formula, symmetry, system, functional, remark, energy of formation [eV]
Li5TaO5, C2/m, "neutral Ta(i), 33-atom supercell, referenced to the pure elements", WC, doubtful: it includes the strain energy of another functional's geometry, 4.8
Pb4SnS5, Immm, "neutral V(S) (site 3 of 3), 30-atom supercell, referenced to the pure elements", DFT (LDA), -, 2.2
Sr2Sc2CAs2, P-6m2, "neutral V(Sc) (3-fold site), 28-atom supercell, referenced to the pure elements", PET-MAD-S 1.6 (machine-learned potential), "doubtful: the cell, or its vacuum, may be too small for this result", 0.6
Ti2NbMoN4, P-3m1, "neutral Mo vacancy, 32-atom cell, from the pure elements", PET-MAD-S 1.6 (machine-learned potential), -, 2.6
TiPtS4, P-3m1, "neutral V(Pt), 24-atom supercell, referenced to the pure elements", PET-OMAD-S (machine-learned potential), doubtful: it includes the strain energy of another functional's geometry, 4.0
LaNiSi, I41md, "neutral Ni(i), 30-atom supercell, referenced to the pure elements", PET-OMat-S (machine-learned potential), -, 0.1
Ga2CO, P3m1, "neutral O vacancy, 36-atom cell, from the pure elements", DFT (PBE), -, 4.3
SiO2 (silica), P1, "neutral V(O) (site 7 of 8), supercell of 24 atoms, under silicon-rich conditions", DFT (r2SCAN), -, 1.5
TiNbAl6, Cmmm, "neutral Nb vacancy, 32-atom cell, from the pure elements", DFT (PBEsol), -, 2.7
Cd3SSe2, P-3m1, "neutral V(S), 24-atom supercell, referenced to the pure elements", PBE+D3(BJ), doubtful: it includes the strain energy of another functional's geometry, 2.5
ScSi2TaO8, I-4m2, "neutral O vacancy (site 2 of 2), 36-atom cell, from the pure elements", vdW-DF-cx, doubtful: it includes the strain energy of another functional's geometry, 5.5
InAlS3, R3c, "neutral Al(i), 30-atom supercell, referenced to the pure elements", rSCAN, doubtful: it includes the strain energy of another functional's geometry, 1.8
HfSTe, -, "neutral V(Te) in a sheet, +2.4% in-plane biaxial strain, 36-atom supercell, referenced to the pure elements", PET-MAD-S 1.6 (machine-learned potential), -, 1.9
L12 TiPd3, -, "neutral V(Pd), supercell of 32 atoms, under titanium-rich conditions", DFT (PBEsol), -, 1.5
TiSSe, P-3m1, "neutral Se vacancy, 24-atom cell, from the pure elements", DFT (LDA), doubtful: it includes the strain energy of another functional's geometry, 3.0
MgCdZn2O4, P3m1, "neutral V(O) (next to 1 Mg and 3 Zn), 32-atom supercell, referenced to the pure elements", MACE-MPA-0 (machine-learned potential), -, 4.6